{"compound": "Al₅InAs₅P", "space_group": "Cm", "method": "HSE06 hybrid DFT", "remark": "doubtful: it includes the strain energy of another functional's geometry", "energy of mixing from Al5InP6 and Al5InAs6 in the Cm structure [meV/atom]": 0.208}